First-principles data

Crystal & Symmetry & System & Method & r2SCAN molecular adsorption energy of H₂ [eV] \\
\hline
Sc₃Mg₄Al & No. 71 & (001) surface & r²SCAN & -0.35 \\